First-principles data

| Compound | Space group | Functional | Volume [Å³ per atom] |
|---|---|---|---|
| Ti2LiCl6 | P-1 | r²SCAN+rVV10 | 21 |